DFT results

| formula | symmetry | case | method | remark | static permittivity | experiment |
|---|---|---|---|---|---|---|
| Mg2STe | R3m | +1.5% shear strain between [1-100] and [0001] | r2SCAN | - | 7.2 | - |
| LuNbO₄ | I4₁/amd | at 6 GPa | r2SCAN | - | 13.7 | LuNbO4 (C2/c) at ambient pressure: static permittivity 17.4 (ceramic, microwave frequency (GHz)) |
| Ba6SeSTe4 | C2/m | - | r2SCAN | - | 12.3 | - |
| LiLa₂AuO₂Te₂ | P4̄m2 | - | PBEsol | doubtful | 20.7 | - |
| ordered LiTe₀.₅S₀.₅ | Cm | - | r2SCAN | doubtful | 11.5 | - |
| ZnS | I4/m | - | PBEsol | - | 7.8 | ZnS (phase not stated): static permittivity 8.4 |
| BeCdSn₂P₄ | I4̄ | - | PBEsol | doubtful | 14.5 | - |
| BeZn₄Se₄Te | Imm2 | - | r2SCAN | - | 9.6 | - |
| KS | P6₃/mmc | - | r²SCAN+D3(BJ) | - | 6.0 | - |
| NaAlSnTe₄ | I4̄ | - | PBEsol | doubtful | 10.8 | - |
| BeAl₂Te₃Se | P1 | uniaxial [100] strain of -3% | PBEsol | - | 10.2 | - |
| PdP₂S₆ | Pmna | - | PBEsol | - | 10.2 | - |